According to LDA, B2 RuAl (Pm-3m) (+2% biaxial strain in the (001) plane, other dimensions held) has a density of electronic states g(E) within roughly 0.2 eV on either side of the Fermi level of 0.834 states/eV per atom and a Fermi-surface average of vF of 5.329 10⁵ m/s.
According to PBE, Li₃Bi (No. 194) has a heat of formation of -0.5 eV per atom. Experimentally, Li3Bi (BiF3 type (D0_3), Fm-3m) has a formation enthalpy of -224 kJ/mol, or -0.581 eV/atom (298 K).
At the PBE0 level, ordered AlP₀.₂₅As₀.₇₅ (No. 160) (+3% biaxial strain in the (0001) plane) (remark: doubtful: the k-mesh, or the interpolation on it, may be too coarse) shows a calculated minimum vertical band gap of 2.838 eV.
At the LDA level, cubic perovskite BaZrO₃ (-1.2% uniaxial strain along [111]) shows an effective mass of electrons of 0.47 m_0.